Computed values

chlorine-terminated silicon (111) surface (one Cl per topmost atom) after replacing 7.8 chlorine atoms per square nanometer with fluorine, recoil ejection of SiF from the surface, kick along the outward normal to the group SiF as a whole, which has 3 Si-Si bonds to the surface and whose Si lies 1.61 Å below the highest atom, 1.15 nm² cell at 0 K, one trajectory after a recoil of 7.584 eV; r²SCAN molecular dynamics; rise of the SiF (at 118.43 fs): 3.55 Å